The neutral gold vacancy (V_Au) in Pd₅AuAs [P4/mmm] (supercell of 28 atoms) was studied in rMS-RPBEl, where its density of states within about 0.4 eV of the Fermi level equals 0.671 states/eV per atom.

Mn substituting for Co (16-fold site) in FeCo2 [R3m] (1 in 16) was studied in GGA-PBEsol, where its density of states within about 0.4 eV of the Fermi level equals 1.140 states/eV per atom, its spin polarisation near the Fermi level equals -40.70 %, its net spin moment of the cell equals 44.77 μB and its largest spin moment on one atom equals 3.227 μB.

Within r²SCAN, Rh₇Ni [Immm] is found to have a density of states within about 0.4 eV of the Fermi level of 1.209 states/eV per atom, a spin polarisation near the Fermi level of -6.76 % and a largest spin moment on one atom of 1.129 μB.

Within GGA-PBEsol, an arsenic dopant on a germanium site (As_Ge) (next to 4 Ir and 2 Pt) in Ir₃PtGe₄ [Pm] (site fraction 1/16) is found to have a density of states within about 0.4 eV of the Fermi level of 0.331 states/eV per atom.